DFT results

LDA run on MnGeCl₆ (R3, #146), freestanding sheet, layer number N = 1 finished: maximum site-projected spin moment = 4.276 μ_B
PBEsol run on AuIn4 (C2/m) finished: V/N = 24 Å^3/atom
PBEsol run on ordered Ba₀.₅Sr₀.₅Au₅ (P6/mmm, #191) (remark: doubtful: the k-mesh, or the interpolation on it, may be too coarse) finished: V/N = 21 Å^3/atom
r²SCAN run on CoSb₃ skutterudite, substitutional Pt impurity at the Co site, 1/8 substitution finished: total spin moment m_s of the cell = 0.999 μ_B, maximum site-projected spin moment = 0.254 μ_B